Calculated properties

Calculations on a 5-atom Cu cluster on Ru(0001), with a full layer of H in fcc hollows (lowest-energy geometry found, no chemical reaction with the support) with r2SCAN+rVV10 (remark: this method missed its lab check; rests on an intact structure that is metastable against reacting with the surface) yield a ΔE for detaching one adatom to infinite separation on the surface of 0.67 eV and a binding energy relative to separate adsorbed clusters of 3 and 2 atoms (positive if bound) of 0.68 eV.
Calculations on Cu_4 on fully CH₃-terminated Si(111) (one CH₃ on each top Si atom) (lowest-energy geometry found, no chemical reaction with the support) with rev-vdW-DF2 (remark: the same calculation in r2SCAN+rVV10 missed its lab check; an atom lies within the surface; may include a change of the surface itself; includes the cost of raising sunken adatoms to the surface) yield a ΔE for detaching one adatom to infinite separation on the surface of 0.87 eV.
Calculations on a 5-atom Sn cluster on hydroxylated α-Al2O3(0001), with 15.3 bridging OH per nm² (lowest form found, unreacted with the surface) with rev-vdW-DF2 (remark: the same calculation in r2SCAN+rVV10 missed its lab check; may include a change of the surface itself) yield a ΔE for detaching one adatom to infinite separation on the surface of 1.58 eV.
Calculations on the TiN(100)-supported Ta_3 cluster (bare support) (lowest-energy geometry found, no chemical reaction with the support) with r2SCAN+rVV10 (remark: this method missed its lab check; the program warned about an electronic state) yield a ΔE for detaching one adatom to infinite separation on the surface of 2.28 eV.
Calculations on a 6-atom Au cluster on monolayer MoS2 (lowest form found, unreacted with the surface) with r2SCAN+rVV10 (remark: this method missed its lab check; the program warned about an electronic state) yield a ΔE for detaching one adatom to infinite separation on the surface of 2.25 eV.
Calculations on Ru6/Ti(0001) (lowest-energy geometry found, no chemical reaction with the support) with RPBE (remark: the same calculation in r2SCAN+rVV10 missed its lab check; a larger cell may hold a lower, longer shape; the slab's magnetism may be an artefact) yield a ΔE for detaching one adatom to infinite separation on the surface of -0.01 eV.
Calculations on Mo_3/α-cristobalite SiO₂(101) with 4.9 single Si–OH groups per nm² (lowest-energy geometry found, no chemical reaction with the support) with rev-vdW-DF2 (remark: the same calculation in r2SCAN+rVV10 missed its lab check; may include a change of the surface itself; rests on an intact structure that is metastable against reacting with the surface; the flat form isn't level) yield a ΔE for detaching one adatom to infinite separation on the surface of 3.05 eV.